Computed values

* Ni2CuIn (space group Pmmm): SevenNet-0 (machine-learned potential) Voigt–Reuss–Hill shear modulus 29.39 GPa, isotropic Young's modulus in the Voigt–Reuss–Hill (VRH) scheme 82.78 GPa, structural energy difference relative to the I4/mmm form 46.37 meV per atom, Poisson's ratio (Voigt–Reuss–Hill average) 0.408, longitudinal acoustic velocity (polycrystalline average) 4.556 km/s, transverse sound velocity v_t of the polycrystalline aggregate 1.793 km/s